Simulation summary

At the r²SCAN level, an O atom (bonded to 2 In, 1 Ga and 1 Zn; 2.86 Å from the defect) at interstitial H (charge -1; as a hydroxyl; nearest metals Ga at 2.3 Å, Zn at 2.4 Å, In at 2.7 Å, Zn at 2.8 Å and In at 2.9 Å) in amorphous 5:1:3 indium-gallium-zinc oxide (remark: not checked against measurements; a learned potential made the glass; it may ionize in a larger cell; metals trap two of the electrons, and in HSE06 such forms are almost never as stable as charge +1; includes a lasting rearrangement of the glass; without the cell's charged background, about 0.2 eV higher per unit of positive charge; with the core hole its sign may differ) shows an initial-state O 1s binding energy relative to the average for oxygen in the defect-free film of -0.24 eV and an initial-state O 1s core-level shift (CLS) from the same atom's binding energy in the pristine structure of -0.27 eV. At the LAK on r²SCAN geometries level, an O atom (bonded to 4 Zn; 3.67 Å from the defect) at an O vacancy (charge +2; the missing O was bonded to 1 Ga and 2 Zn; nearest metals Zn at 2.1 Å, Zn at 2.3 Å, Ga at 2.9 Å, Zn at 3.1 Å and Zn at 3.2 Å) in amorphous 1:1:4 indium-gallium-zinc oxide (remark: such values missed their lab check; a learned potential made the glass) shows a ¹⁷O QCC (C_Q) of -2.22 MHz. According to r²SCAN, a complex of added chlorine and a trivalent silicon center (back-bonded to three C) near the interface in structural model 3 of SiO$_2$-covered polar-face 4H-SiC (depth 0.7 Å in the 4H-SiC, SiO$_2$ on Si-face (0001), interface 1) (remark: one site in one model; the site was built around H, so may be tight; a lower structure may be missing; its depth differs with its charge; not checked against measurements) has an energy change on passivation with the atomic chemical potential set by Cl$_2$ molecules and the Fermi level at the center of the 4H-SiC bandgap (negative if energy is released) of -3.26 eV and a passivation energy ΔE$_{pass}$ with HCl as precursor and 1/2 H$_2$ as by-product (negative = exothermic), E$_F$ at midgap of 4H-SiC of -2.29 eV. At the RPBE level, Si diffusion along the coincidence interface of Ru(0001) with Ti-terminated TiN(111) (coincidence-site match of 16:13 surface cells, θ = 13.9°, TiN strain 0.3%, 0.3%) (remark: the same calculation in r2SCAN missed its lab check; an idealized interface) shows a segregation energy relative to the most stable site in bulk Ru (negative = favourable) of -0.59 eV.